DFT results

tetragonal Ta4Ir5P5 [No. 82], at 4 GPa; PBE0; theoretical lowest direct bandgap: 2.475 eV